{"formula": "monoclinic HfO2", "sg": "P21/c", "case": "Ti on Hf's site next to a vacancy of Hf", "xc": "r²SCAN", "remark": "Ti_Hf–v_Hf(-4) may not be converged; Ti_Hf–v_Hf can rearrange into a lower defect", "metastable (-3/-4) transition level above the valence band [eV]": 1.08}